Formula	System	Theory	Remark	Defect level (+2/0) above EV of a-Al2O3 [eV]	(+2/0) charge transition level below the CBM of amorphous Al2O3 [eV]	Defect level (+2/0) above EV of a-SiO2 [eV]	(+2/0) charge transition level below the CBM of amorphous SiO2 [eV]
O vacancy in the vicinity of the a-SiO2/a-Al2O3 interface	1.4 Å from interface 2 in a-SiO2, coordinated by 1 Al and 1 Si	DFT-HSE06	one site in one model; not converged with the cell's size; this method missed its lab check	3.05	2.39	3.53	3.94